Simulation summary

DFT-PBE gives tetragonal TiZrHfN3 (I4mm) a density of states N(E) averaged over approximately EF ± 0.4 eV of 0.364 states/eV per atom.
BLYP predicts that rhombohedral AlMg4Sb (R-3m) (remark: doubtful) has a density of states N(E) averaged over approximately EF ± 0.4 eV of 0.195 states/eV per atom.
LAK predicts that Mo substituting for Mn in Mn2Al2PbGe (P4mm) (25% Mo) has a density of states N(E) averaged over approximately EF ± 0.4 eV of 0.316 states/eV per atom, a spin polarisation of the electronic states near the Fermi level of -5.37 %, a total magnetic moment per cell of 8.887 μB and a highest spin moment of any atom of 3.121 μB.
DFT-PBE predicts that HfZrW2O8 (C222) has a density of states N(E) averaged over approximately EF ± 0.4 eV of 0.429 states/eV per atom and a formation energy referenced to the I-4m2 phases of HfWO4 and ZrWO4 of -5.795 meV/atom.
DFT-r2SCAN predicts that Bi substituting for V in VNb2CN2 (P-6m2) (1 in 4) has a density of states N(E) averaged over approximately EF ± 0.4 eV of 0.455 states/eV per atom.
LDA (VWN) gives a Ge-on-Al substitution (Ge_Al) (next to 2 Ag, 6 Al and 4 Cu) in monoclinic Al2CuAg (P2/m) (+2.4% biaxial strain in the (001) plane (indexed on the ordered cell), 25% Ge doping) a density of states N(E) averaged over approximately EF ± 0.4 eV of 0.343 states/eV per atom.
DFT-PBE predicts that an In-on-Sn substitution (In_Sn) in rhombohedral ordered Sn0.125Si0.375Ge0.5 (R3m) (1 of 4 replaced) has a density of states N(E) averaged over approximately EF ± 0.4 eV of 0.082 states/eV per atom.
DFT-PBE gives neutral antisite W on the Ta sublattice (W_Ta) (next to 8 Ta) in tetragonal WTa2 (P4/mmm) (supercell size: 24 atoms) a density of states N(E) averaged over approximately EF ± 0.4 eV of 0.880 states/eV per atom.
DFT-PBEsol predicts that a Nb-on-Mo substitution (Nb_Mo) (next to 8 Al and 4 Mo) in orthorhombic Al5Mo3 (Pmmm) (16.7% Nb-doped) has a density of states N(E) averaged over approximately EF ± 0.4 eV of 0.625 states/eV per atom.
DFT-PBE gives a Ta-on-Nb substitution (Ta_Nb) in cubic ordered Nb3Al0.5In0.5 (Pm-3) (16.7% Ta-doped) a density of states N(E) averaged over approximately EF ± 0.4 eV of 1.275 states/eV per atom.
DFT-PBE predicts that a Ge-on-Si substitution (Ge_Si) in orthorhombic TiSi (Cmmm) (25% Ge-doped) has a density of states N(E) averaged over approximately EF ± 0.4 eV of 0.643 states/eV per atom.
PBE+D3(BJ) predicts that trigonal Mo4S4SeTe3 (P3m1) has a density of states N(E) averaged over approximately EF ± 0.4 eV of 0.083 states/eV per atom.
PBE+D3(BJ) predicts that a Sb-on-Se substitution (Sb_Se) (site 3 of 3) in trigonal Pt3SSe3Te2 (P3m1) (1 of 12 replaced) has a density of states N(E) averaged over approximately EF ± 0.4 eV of 0.331 states/eV per atom.
DFT-PBEsol predicts that Mo substituting for Nb in TiNbAl6 (Cmmm) (1 in 4) has a density of states N(E) averaged over approximately EF ± 0.4 eV of 0.313 states/eV per atom.
r2SCAN+rVV10 gives the (11-20) surface of breithauptite (NiSb) (5.9 Å thick film) a density of states N(E) averaged over approximately EF ± 0.4 eV of 0.624 states/eV per atom.
DFT-PBEsol predicts that an O-on-N substitution (O_N) (site 1 of 2) in orthorhombic Hf4CN3 (Cmmm) (1 of 12 replaced) has a density of states N(E) averaged over approximately EF ± 0.4 eV of 0.261 states/eV per atom.